crystal & space group & theory & formation energy [eV/atom] \\
\hline
BrCl$_{2}$Cr & C2/m & r2SCAN+U+rVV10 & -1.28 \\